Calculated properties

GGA-PBEsol gives CdZn3S4 in Amm2, orthorhombic (-0.8% biaxial strain in the (001) plane) (remark: without LO-TO splitting) a top zone-centre optical mode of 334 1/cm.